Crystal	Method	Remark	Computed electronic band gap of the insulating layer [eV]
amorphous ZrN0.52O1.22 on a 4H-SiC substrate	dielectric-dependent PBE0	a learned potential made the glass	3.941